DFT results

compound & case & functional & remark & a-axis high-frequency permittivity ε∞ & clamped-ion permittivity along the b axis & cc component of the high-frequency dielectric tensor ε∞ \\
\hline
rutile TiO2 & (001) film strained 25% of the way to the lattice of SnO2, space group P42/mnm, the ideal rutile cell's axes a ≤ b & DFT-LDA & the same calculation in PBEsol on the r2SCAN+rVV10 structure missed its lab check & 7.33 & 7.33 & 8.94 \\
Hf-alloyed SrTiO3 perovskite with 5 Hf on the Ti sublattice per 8 formula units & single stress-free SQS cell, P1, axes apc ≤ bpc ≤ cpc & DFT-LDA & the same calculation in PBEsol on the r2SCAN+rVV10 structure missed its lab check & 4.94 & 4.95 & 5.03 \\
MgO:Be (rock salt, 2 Be_Mg in 16 f.u.) & (001)-oriented film, -2% biaxial epitaxial strain, one SQS supercell, P1 symmetry, apc ≤ bpc & DFT-LDA & the same calculation in PBEsol on the r2SCAN+rVV10 structure missed its lab check & 3.11 & 3.13 & 3.16 \\
rutile TiO2 with 2 Ti replaced by In and 1 by W in a supercell of 8 formula units & Imm2 symmetry, lowest in energy of the configurations tested, relaxed at zero stress, axes as in ideal rutile (a ≤ b) & r2SCAN+rVV10 & not checked against measurements; from finite fields, so perhaps 2-3% low & 5.13 & 5.13 & 5.84 \\